First-principles data

When Si: silicon with 1 F and 2 Si added, structure b1df8e is calculated with PBEsol, the energy change from the start is 0.76 eV.